Simulation summary

LDA gives the Ni₂SeY₂(10-11) surface (R-3m, no. 166) (13.4 Å slab) (remark: doubtful: it includes the strain energy of another functional's geometry) a surface energy per unit area of 1.74 J/m². r²SCAN gives AgCs₂F₅ (P4/mmm, no. 123) (remark: doubtful: the cells may be in different spin or electronic states, so their differences needn't come from the stated change) a computed max. energy gap near EF of 4.025 eV and a computed electronic gap between occupied and empty levels of 0.000 eV. r2SCAN+D3(BJ)-ATM predicts that AgCu₅Ti₄ (Cmmm, no. 65) has a magnetic moment of 0.29 μB per atom. HSE gives C₆Hf₂Ta₃V (C2/m, no. 12) a computed Eg of 0.00 eV.